DFT results

Formula  Space group  Case  Functional  Remark  Result
AuAl2  Fm-3m  interstitial F, most stable site, F taken from HF with release of H2  r2SCAN+rVV10 on rescaled r2SCAN geometries  not checked against measurements  solution energy without ZPE correction 0.80 eV; zero-point-corrected dissolution energy (zero-point term from r²SCAN) 0.74 eV
gas-phase ion-pair dissociation e⁻ + BHF → BF⁺ + H⁻ + e⁻  -  -  B2GP-PLYP-D3(BJ)//ωB97X-D3(BJ)  not checked against measurements  0 K thermochemical limit for the reaction 12.49 eV
wurtzite-type AlN with boron substituted on 8.33% of the cation sites  -  (0001) film at +1% biaxial strain, one quasi-random Al44B4N48 cell, single domain  r2SCAN+rVV10  -  clamped-ion contribution to the piezoelectric constant e33 -0.40 C/m2; piezoelectric tensor component e33, internal-displacement contribution 2.02 C/m2; clamped-ion elastic modulus C33 474 GPa
N(CH3)3 adsorbed on Al/Ni-terminated NiAl(110)  -  -  RPBE//rev-vdW-DF2  the same calculation in rev-vdW-DF2 missed its lab check  E_ad (negative = bound) -0.15 eV; E_form (ref. CH₄(g), NH₃(g), H₂(g)) 3.02 eV
fcc copper(111) / fcc rhodium(111)  -  listed from the bottom up, coherent, strained by up to 3.1%, close-packed rows parallel  LAK + Landauer transport  the same calculation in r2SCAN missed its lab check; an idealized interface  RA product 0.385 fΩ m²; R̄ (incident from bottom Cu) 14.3 %; electron reflection coefficient R (mean), top Rh side incidence 58.8 %; specific Landauer conductance (per unit area) 0.9503 ×10¹⁵ S/m²
hydroxylated α-Al₂O₃(0001) surface with 15.3 bridging OH groups per nm²  -  F atom (in F5Mo; bonded to Mo; accepting an H bond from O; one of 4 alike) of the adsorbed product of the step O-H* + MoF6 → O-MoF5* + HF, coverage 0.73 per nm²  r2SCAN on r2SCAN+rVV10 geometries  the product may have lower forms  F Bader charge (ground state) -0.62 e; full span of initial-state F 1s XPS shifts within the set of like atoms (highest − lowest) 0.28 eV
gas-phase dissociative electron attachment e⁻ + HfMe(OMe) → Hf(OMe) + CH3⁻  -  -  PBE0-D3(BJ)//ωB97X-D3(BJ)  not checked against measurements  0 K thermochemical limit for the reaction 2.93 eV
polar orthorhombic (Pca21) HfO2 with Ca on 3.12% of the cation sites and compensating vacancies on 1.56% of the O sites  -  clamped to the polar phase's (111) plane at +2% biaxial strain, in its own lowest orientation, one quasi-random Hf31CaO63 cell  GGA-PBEsol  not checked against measurements  energy relative to the polar orthorhombic Pca2_1 film 0.0 meV per formula unit
gas-phase bond fission of RuF₂ yielding RuF + F  -  -  ωB97M-V//ωB97X-D3(BJ)  not checked against measurements  ΔE_diss(0 K) 5.04 eV
In-Zn-O in the amorphous phase (In:Zn at. ratio 1:3)  -  Zn atom (bonded to 4 O; 3.82 Å from the defect) at an O vacancy (charge 0; the missing O was bonded to 1 In and 3 Zn; nearest metals Zn at 1.7 Å, In at 1.9 Å, Zn at 1.9 Å, Zn at 2.2 Å and Zn at 3.0 Å)  HSE06 on r2SCAN geometries  such values missed their lab check; a learned potential made the glass; it may ionize in a larger cell  C_Q (e²qQ/h) of ⁶⁷Zn -21.8 MHz
W_Se + V_Se (same atomic plane) in a free-standing 2H-WSe₂ ML  -  -  rev-vdW-DF2  not checked against measurements  formation energy when neutral (from bcc W and solid Se) 7.84 eV; formation energy of the neutral defect under W-rich conditions 6.35 eV; formation energy of the neutral defect under Se-rich conditions 9.32 eV
HF₂⁻-induced Si–Si bond breaking in water at SiF-Si underneath the dimer of the H-passivated Si9 cage mimicking Si(100)  -  3 further explicit waters, etchant at 1 mol/L, associative path  PBE0-D3(BJ)/SMD//B3LYP-D4  this method missed its lab check; no saddle was found, so a constrained structure stands in for it; in ωB97M-V/SMD it lies below a neighboring minimum, so is no barrier from that side  ΔG(TS2, Si–Si cleavage) vs. separated reactants at 25 °C 70.3 kJ/mol
bare Cu(111)  -  reaction [C12H28NSi]* + HfCl4 → Cl* + [C12H28NSi]HfCl3* at a full inhibitor layer of (dimethylamino)dimethyl(octyl)silane (bound by SiMe2(nOct)(NMe2) → SiC12H28N* + ½ H2; 1.3 per nm²), 1.48 nm² cell  r2SCAN+rVV10  not checked against measurements  transition-state level, with the zero of energy at the separated reactants 0.69 eV; E_TS − E_IS, with the adsorbed state as initial state (IS) 1.13 eV; final-state energy with products adsorbed, relative to reactants at infinite separation 0.36 eV
amorphous In-Ga-Zn oxide (In:Ga:Zn = 2:2:1)  -  In atom (bonded to 6 O at 2.12 to 2.61 Å), defect-free, quenched sample 1  HSE06 on r2SCAN geometries  such values missed their lab check, which had only other elements; a learned potential made the glass  ¹¹⁵In nuclear quadrupole coupling constant (C_Q) 331 MHz
(OH + H)/Si(100)-(2×1) (one pair per dimer, all OH on one side of the row)  -  O atom (in a molecule with no bond to the surface; bonded to H and C; accepting an H bond from O, donating an H bond to O) of intact adsorbed EtOH, coverage 0.85 per nm²  PBEsol ΔSCF on r2SCAN+rVV10 geometries  -  O 1s BE (vs. E_vac of the adsorbate-free surface, one-point calibration to experiment) 537.17 eV
a-SiO₂ with a surface OH coverage of 4.1 per nm²  -  reaction [C2H3O2]* + Mo(cht)(CO)3 → [C2H3O2]Mo(cht)(CO)2* + CO (Mo(cht)(CO)3 = tricarbonyl(cycloheptatriene)molybdenum) at a full inhibitor layer of acetic acid (bound by AcOH + OH* → C2H3O2* + H2O; 3.4 per nm²), less one molecule per cell,, 1.45 nm² cell  ωB97M-V//r2SCAN+rVV10  not checked against measurements; an unconfirmed saddle; one patch of a glass that a learned potential made; the slab has a lower form  transition-state level, with the zero of energy at the separated reactants 0.79 eV; E_TS − E_IS, with the adsorbed state as initial state (IS) 1.62 eV
In₂O₃ with an amorphous structure  -  In atom (with a share of the trapped electrons; neighbours O at 2.07, 2.13, 2.14 and 2.40 Å; nearest metal In at 2.85 Å; 2.9 Å from the defect) at interstitial H (charge -1; as a hydroxyl; nearest metals In at 2.7 Å, In at 2.8 Å, In at 2.9 Å, In at 3.0 Å and In at 3.1 Å)  r2SCAN meta-GGA  not checked against measurements; a learned potential made the glass; it may ionize in a larger cell; metals trap two of the electrons, and in HSE06 such forms are almost never as stable as charge +1; without the cell's charged background, about 0.2 eV higher per unit of positive charge; with the core hole its sign may differ  In 1s binding energy shift without final-state effects, relative to the In average in the defect-free film 0.32 eV; initial-state ΔBE(In 1s) vs. the same atom without the defect 0.20 eV
reaction TaO₂F(g) + e⁻ → TaO₂(g) + F⁻(g)  -  -  B2GP-PLYP-D3(BJ)//ωB97X-D3(BJ)  not checked against measurements  0 K thermochemical limit for the reaction 2.56 eV
SiCl₂ on an otherwise clean Ru(0001) surface  -  coverage 0.99 per nm², reacted: split into SiCl (on Ru) and Cl (on Ru), 1 Si-Cl bond opened  r2SCAN+rVV10  this method missed its lab check; other products may be lower  energy change on reactive adsorption of the gas-phase molecule (negative if exothermic) -4.71 eV
Ga-Zn-O in the amorphous phase (Ga:Zn at. ratio 1:2)  -  Zn atom (bonded to 4 O at 1.87 to 2.00 Å), defect-free, quenched sample 2  r2SCAN meta-GGA  such values missed their lab check; a learned potential made the glass  C_Q (e²qQ/h) of ⁶⁷Zn -16.9 MHz; EFG asymmetry parameter η 0.25
MoSi₂(101̄1) surface reaction SiFI₃* → SiFI₂* + I* (hexagonal crystal structure, Si-terminated slab)  -  -  rev-vdW-DF2  this method missed its lab check  forward barrier E_a,fwd, referenced to the adsorbed reactant 0.51 eV; TS energy vs. gas-phase reactant -0.18 eV
O_i in a-In-Ga-O (In:Ga = 1:5)  -  at a site where it rests at charge 0 as a peroxide ion, with O bonded to Ga at 1.89 Å, In at 2.19 Å, and O bonded to Ga at 1.92 Å, Ga at 1.99 Å  DD-PBE0  a learned potential made the glass; not checked against measurements, and a related check on crystals missed; a single hole may be bound too weakly; one site in one model; a lower form of another sort isn't counted  effective correlation energy U_eff -0.92 eV
adsorbed SiCl₂F₂ on Si-terminated Mo₅Si₃(110)  -  -  optB88-vdW//rev-vdW-DF2  the same calculation in rev-vdW-DF2 missed its lab check  E_ad (negative = bound) -0.44 eV; formation energy (gas-phase reference states: HF, SiH₄, HCl, H₂) -4.73 eV
4H-SiC  -  Si interstitial (Siᵢ), 4H polytype, charge -1, spin 1/2, about C1 symmetry, nucleus: Si with 4 C at 1.79 to 1.89 Å, 2.82 Å from the atom with the most spin  HSE06 hybrid DFT  this charge is never the stable one; the isotropic part lacks core polarization  ²⁹Si isotropic hyperfine coupling constant -18.3 MHz; ²⁹Si dipolar hyperfine coupling T (A∥ = a_iso + 2T) -1.90 MHz